Simulation summary

At the r2SCAN+SOC level, a Ca dopant on a Sr site (Ca$_{Sr}$) in infinite-layer SrCuO$_2$ (P4/mmm) (1 in 8) shows a density of states within about 0.4 eV of the Fermi level of 0.180 states/eV per atom.